substrate-free HfO2 film with a thickness of 8 cation layers, cut parallel to the (011) plane of the polar Pca21 crystal, polar along c, each face carrying 1 H2O per 37 Å² cell, with 1 H⁺ fewer on the positive face and 1 more on the negative face / one-shot HSE06 on r2SCAN+rVV10 orbitals and geometries (remark: not checked against measurements; sensitive to the arrangement of H; the k-mesh can miss a band edge) / ionization potential E_vac − E_VBM at the positively polarized surface: 7.71 eV / IE of the P⁻ face: 7.37 eV / electron affinity (positive polarization face): 2.15 eV / electron affinity of the negative polar surface: 1.81 eV / calculated band gap E_g (counting any surface states): 5.56 eV